First-principles data

- Y4SiSe3 (I4/mmm), neutral Se vacancy (site 2 of 2), 32-atom cell, from the pure elements: PET-OMat-S (machine-learned potential) formation energy 4.07 eV
- TaW2MoSe8 (P-6m2), neutral Mo-on-Se antisite (site 2 of 4), 36-atom cell, from the pure elements: rVV10 formation energy 4.62 eV
- ScPd2AgGa2 (P-3m1), neutral Pd-on-Ga antisite (Pd_{Ga}), 36 atoms per supercell, pure elements as reference: r²SCAN+SOC formation energy 0.22 eV
- InBi3Te4 (I4/mmm), neutral In vacancy defect (Vac_{In}), 40 atoms per supercell, pure elements as reference: DFT (PBEsol) formation energy 0.25 eV
- Pd3NiSi4 (Pm), neutral Si vacancy (site 3 of 4), 32-atom cell, from the pure elements: HSE06 hybrid DFT (remark: doubtful: it includes the strain energy of another functional's geometry) formation energy 0.87 eV
- AgAu3Sn (C2/c), neutral Au-on-Sn antisite (Au_{Sn}), 30 atoms per supercell, pure elements as reference: DFT (PBEsol) formation energy 0.35 eV
- ordered HgS0.75Se0.25 (P3m1), neutral interstitial Hg (Hg_{i}), 48 atoms per supercell, pure elements as reference: HSE06 hybrid DFT (remark: doubtful: it includes the strain energy of another functional's geometry) formation energy 1.74 eV
- Fe2CoNi3 (Cmmm), neutral Co vacancy defect (Vac_{Co}), 36 atoms per supercell, pure elements as reference: PET-OMat-S (machine-learned potential) formation energy 1.64 eV
- ZrPd14In (P4/mmm), neutral In-on-Pd antisite (In_{Pd}) (site 3 of 5), 32 atoms per supercell, pure elements as reference: MS-PBEl (remark: doubtful: it includes the strain energy of another functional's geometry) formation energy -1.75 eV
- Ca3Pt2Ge3 (P21/m), neutral interstitial Pt (Pt_{i}), 32 atoms per supercell, pure elements as reference: TM (remark: doubtful: it includes the strain energy of another functional's geometry) formation energy 0.70 eV
- BaO2F (R3m), neutral O vacancy defect (Vac_{O}) (5-fold site), 32 atoms per supercell, pure elements as reference: SevenNet-0 (machine-learned potential) formation energy 0.79 eV
- Mg2RhBiO6 (R3), neutral interstitial Bi (Bi_{i}), 40 atoms per supercell, pure elements as reference: HSE06 hybrid DFT (remark: doubtful: it includes the strain energy of another functional's geometry) formation energy 2.32 eV
- In3Ga4P6As (Cm), neutral In vacancy (site 3 of 3), 28-atom cell, from the pure elements: HSE06 hybrid DFT (remark: doubtful: it includes the strain energy of another functional's geometry) formation energy 4.75 eV
- KTaO3 (R-3), neutral K vacancy defect (Vac_{K}), 40 atoms per supercell, pure elements as reference: DFT-LDA (remark: doubtful: it includes the strain energy of another functional's geometry) formation energy 5.14 eV
- ordered Sn0.125Ge0.125Si0.75 (P3m1), neutral interstitial Ge (Ge_{i}), 32 atoms per supercell, pure elements as reference: HSE06 hybrid DFT (remark: doubtful: it includes the strain energy of another functional's geometry) formation energy 3.82 eV
- ordered GaSe0.75S0.25 (C2/m), neutral Se-on-Ga antisite (Se_{Ga}) (site 4 of 4), 32 atoms per supercell, pure elements as reference: DFT-LDA (remark: doubtful: it includes the strain energy of another functional's geometry) formation energy 2.47 eV
- Mg2YSnN (P4/mmm), neutral Mg-on-Sn antisite (Mg_{Sn}), 30 atoms per supercell, pure elements as reference: HSE06 hybrid DFT (remark: doubtful: it includes the strain energy of another functional's geometry) formation energy 2.45 eV
- HfTiGe (P4/nmm), neutral O interstitial (O_{i}), 24 atoms per supercell, pure elements as reference: BLYP (remark: doubtful: it includes the strain energy of another functional's geometry) formation energy -4.12 eV
- HgRhF6 (R-3), neutral Rh interstitial, 32-atom cell, from the pure elements: PET-OMat-S (machine-learned potential) formation energy -0.29 eV
- Ag2CuAl (P2/m), neutral Cu vacancy defect (Vac_{Cu}), 32 atoms per supercell, pure elements as reference: vdW-DF (remark: doubtful: it includes the strain energy of another functional's geometry) formation energy 0.36 eV
- FrTl2Cl3 (I4/mmm), neutral Tl-on-Fr antisite (Tl_{Fr}), 30 atoms per supercell, pure elements as reference: r2SCAN meta-GGA formation energy 1.81 eV
- Hf2TaNb3C6 (P-3m1), neutral C vacancy defect (Vac_{C}) (next to 3 Hf and 3 Nb), 48 atoms per supercell, pure elements as reference: vdW-DF3-opt2 (remark: doubtful: it includes the strain energy of another functional's geometry) formation energy 1.07 eV
- Sc2Pt3CuSi4 (P-4m2), neutral Sc-on-Pt antisite (Sc_{Pt}) (5-fold site), 40 atoms per supercell, pure elements as reference: PET-OMat-S (machine-learned potential) formation energy 3.22 eV
- Y2Pt5Si2 (P4/mmm), neutral Si vacancy defect (Vac_{Si}), 36 atoms per supercell, pure elements as reference: HSE06 hybrid DFT (remark: doubtful: it includes the strain energy of another functional's geometry) formation energy 2.43 eV